amorphous InGaO_x (In/Ga = 1/5), O atom (bonded to 1 In and 2 Ga; 3.68 Å from the defect) at an O vacancy (charge 0; the missing O was bonded to 3 Ga; nearest metals Ga at 1.5 Å, Ga at 2.0 Å, Ga at 2.1 Å, In at 3.5 Å and Ga at 3.7 Å) by LAK on r²SCAN geometries (remark: such values missed their lab check; a learned potential made the glass) -> ¹⁷O QCC (C_Q) 4.97 MHz
amorphous 3:2:1 indium-gallium-zinc oxide, O atom (bonded to 1 In and 2 Ga; 3.09 Å from the defect) at an O vacancy holding one H (charge +1; as H on metal; the missing O was bonded to 2 In, 1 Ga and 1 Zn; nearest metals Ga at 1.8 Å, Zn at 2.1 Å, In at 2.2 Å, In at 2.5 Å and In at 3.4 Å) by HSE06 on r²SCAN geometries (remark: such values missed their lab check; a learned potential made the glass) -> ¹⁷O QCC (C_Q) 4.29 MHz